We ran HSE06 on the (11-20) surface of rhombohedral LiReO3 (#161) (5.1 Å thick) and found that its electronic DOS in a window of about ±0.2 eV centered on the Fermi energy is 0.231 states/eV per atom.